DFT results

* Cs4ZnAs2 (R-3m), neutral Cs vacancy (4-fold site), 28-atom cell: r2SCAN meta-GGA (remark: doubtful) net spin moment of the cell 0.248 μB, largest spin moment on one atom 0.015 μB
* (100)-oriented W5Ta surface (C2/m), t_film = 9.5 Å: EAM (force field) surface energy 2.9 J/m²
* In3NP2 (P3m1), neutral In vacancy (next to 1 N), under +0.8% of biaxial strain in the (0001) plane ({111} on the underlying cubic axes), 24-atom cell, from the pure elements: PBEsol+D3(BJ) (remark: doubtful: it includes the strain energy of another functional's geometry) formation energy 4.1 eV
* MgNi3F8 (R-3m), sheet, 1 layer: HSE06 hybrid DFT net magnetic moment 0.5 μB per atom
* Ba2Ga3Al4Ge (P-4m2), Cu substituting for Ge, 1 in 4: r2SCAN+rVV10 density of states within about 0.4 eV of the Fermi level 0.252 states/eV per atom
* LuScC3N6 (R3): r2SCAN meta-GGA volume 14 Å³ per atom
* (101)-oriented Al2CuCoRu2 surface (P4/mmm), t_film = 8.3 Å: r2SCAN+rVV10 computed band gap 0.0 eV
* YTaO4 (yttrium tantalate) (Pmn21), (100)-oriented surface, t_film = 5.3 Å: r2SCAN+rVV10 computed band gap 3.6 eV [experiment: bulk YTaO4 (phase not stated): optical gap = 5.1 eV (absorbance spectrum)]
* (11-20)-oriented TlScGeBr6 surface (P312), t_film = 10.5 Å: DFT (PBEsol) ionization potential 6.3 eV
* Pt2ScLaO8 (P-1): DFT (PBEsol) formation energy -1.5 eV per atom
* Ba2Y2AgAuTe6 (Amm2): DFT (PBEsol) mean electron effective mass 0.78 electron masses
* Ga4N3As (Pm), Sb at the As position (Sb_As), substitution level 1/4: DFT-LDA (remark: doubtful: it includes the strain energy of another functional's geometry) substitution energy 1.9 eV